Simulation summary

MgCdHgZnO4 [Cm, #8]; MACE-MPA-0 (machine-learned potential); formation enthalpy -1.43 eV/atom
KLa2F7 [Cmmm, #65]; PBEsol; formation enthalpy -3.81 eV/atom
SrCo2Sn2 [I4/mmm, #139]; r2SCAN+rVV10; formation enthalpy -0.12 eV/atom
SrGeAs2O8 [C2/m, #12]; LDA; formation enthalpy -2.03 eV/atom